LAK on r2SCAN geometries gives a Zn atom (bonded to 5 O; to 4 O without the defect; 3.26 Å from the defect) at interstitial H (charge -1; as H on metal; nearest metals In at 1.8 Å, In at 2.3 Å, Ga at 2.4 Å, Ga at 2.7 Å and Ga at 3.1 Å) in non-crystalline In–Ga–Zn oxide with [In]:[Ga]:[Zn] = 1:3:2 (remark: such values missed their lab check; a learned potential made the glass; usually not the lowest form at this charge; includes a lasting rearrangement of the glass) a C_Q(⁶⁷Zn) of 37.5 MHz. DFT (r2SCAN) gives an O atom (bonded to 2 In and 1 Zn; to 2 In and 2 Zn without the defect; 2.74 Å from the defect) at an O vacancy holding one H (charge +1; as H on metal; the missing O was bonded to 4 In; nearest metals In at 2.0 Å, In at 2.3 Å, In at 2.5 Å, In at 2.9 Å and Zn at 3.4 Å) in amorphous In-Zn mixed oxide with a molar In-to-Zn ratio of 5:1 (remark: not checked against measurements; a learned potential made the glass; without the cell's charged background, about 0.2 eV higher per unit of positive charge; with the core hole its sign may differ) an O 1s BE shift (initial state only) vs. mean O BE of the defect-free film of -0.65 eV and a change in the atom's initial-state O 1s binding energy on introducing the defect of -0.35 eV.